Simulation summary

[r2SCAN+rVV10] alpha-cristobalite SiO2 (101) surface carrying 4.9 × 10¹⁴ single silanols/cm², band of the antisymmetric deformation of CH3 bonded to C (mixed with the scissor of CH2 bonded to C and N; 2 modes per cell) at the reacting site before the step O-Hf(NEtMe)(OH)2* + H2O → O-Hf(OH)3* + HNEtMe (earlier: Hf(NEtMe)4 binds at O-H and loses NEtMe as HNEtMe, then H2O replaces the grafted group's NEtMe with OH, releasing HNEtMe (twice)), in-plane cell area of 1.6 nm²: relative contribution of the named vibration to the band = 65 %